Calculated properties

Task: estimate the r2SCAN+rVV10 result for BaTeF6 (Cm).
Answer: magnetization M 0.00 μ_B/atom

Task: estimate the phonons at Γ and the response to a field (r2SCAN) result for Bi1 Li1 Se2 (R-3m, No. 166) (temperature: 300, bands: hse06, carriers: holes, doping: 19).
Answer: static permittivity entered in the AMSET transport calculation 141.2 and effective polar phonon energy 27 meV

Q: What does r2SCAN give for Th3Ni3Sb4 (I-43d)?
A: The volume is 22.2 Å^3/atom.

Task: estimate the r2SCAN result for the Ca1 O6 Ta2 (10-12) surface (P-31m, No. 162).
Answer: specific surface energy 0.98 J/m²

Q: What does r2SCAN+rVV10 give for Bi2 Ca3 Sc3 Se4 (P-3m1, No. 164)?
A: The density is 5.46 g cm⁻³, the formation energy ΔE_cp relative to the most competing phases is 27 meV atom⁻¹, the cohesive energy per atom is 4.66 eV atom⁻¹ and the density of states at the Fermi energy is 0.26 per eV per atom.

Q: What does r2SCAN give for Pd1 Tl1 (P63/mmc, No. 194)?
A: The density is 11.92 g cm⁻³, the formation energy ΔE_cp relative to the most competing phases is 35 meV atom⁻¹, the cohesive energy per atom is 3.30 eV atom⁻¹ and the density of states at the Fermi energy is 0.33 per eV per atom.

Task: estimate the r2SCAN result for Al3 Ge2 Re1 Ru2 (P-4n2, No. 118) (remark: the magnetic order is undecided).
Answer: maximum atomic magnetic moment μ_max 0.29 Bohr magnetons, μ_0M_s 0.08 T, magnitude of the spin polarization at the Fermi level 18 % and ferromagnetic stabilization energy relative to the lowest competing magnetic order 0.0 meV per magnetic atom

Q: What does HSE06 give for B2 Mn1 Ni1 O6 (R-3, No. 148) (temperature: 300) (remark: without scattering by spins)?
A: The HSE06 BTE lattice thermal conductivity κ_L in the best-conducting direction at room temperature is 24.44 W m⁻¹ K⁻¹, the κ_L,avg (300 K, isotopically pure, BTE, HSE06) is 22.54 W m⁻¹ K⁻¹, the κ_lat (a axis, 300 K, HSE06 BTE) is 24.44 W m⁻¹ K⁻¹, the bb component of the lattice thermal conductivity tensor at room temperature (BTE with HSE06 force constants) is 24.44 W m⁻¹ K⁻¹ and the HSE06 κ_ph(300 K) along the crystallographic c axis from the Peierls–Boltzmann equation is 17.26 W m⁻¹ K⁻¹.

Task: estimate the r2SCAN+rVV10 result for K2 Na1 Sb1 (F-43m, No. 216).
Answer: enthalpy of formation -0.56 eV atom⁻¹

Task: estimate the r2SCAN+U+rVV10 result for Cu2 Ge1 O3 (Pmmn, No. 59).
Answer: density 6.12 g cm⁻³, formation energy ΔE_cp relative to the most competing phases 190 meV atom⁻¹ and density of states at the Fermi energy 0.06 per eV per atom

Task: estimate the PBEsol result for TaO (Pm-3m).
Answer: enthalpy of formation -2.07 eV atom⁻¹

Task: estimate the HSE06 result for Al4 As3 Sb1 (Pmn21, No. 31).
Answer: theoretical smallest direct band-gap energy E_g,dir 2.01 eV